Calculated properties

With GGA-PBEsol, we obtain for cubic Fe4Ir4Mn4AlGa3 [#215] a net magnetic moment of 1.5 μB/atom.